PBEsol ΔSCF on r²SCAN+rVV10 geometries gives a Si atom (bonded to 2 F, and to O of the surface) of intact adsorbed SiF2 on (101) surface of α-cristobalite SiO2 bearing 2.4 trimethylsiloxy and 2.4 OH groups per square nanometer (coverage 0.61 per nm²) (remark: not checked against measurements; one of several forms of this termination; at best metastable, as a reacted form is lower) an EB(Si 2p3/2) − EB(Si 2p3/2 of Si bonded to 2 F in gas-phase SiF2) of -2.79 eV.